DFT results

At the GGA-PBEsol level, Hf diffusion along the Σ7 (21-30)[0001] symmetric tilt grain boundary in hcp Ru (remark: the same calculation in r2SCAN missed its lab check; may depend on the cell's width) shows a migration barrier of the pair of substitutional Hf and a vacancy on Ru sites (along [0001]) of 2.81 eV and a migration barrier of the Hf interstitial or interstitialcy (along [0001]) of 3.40 eV.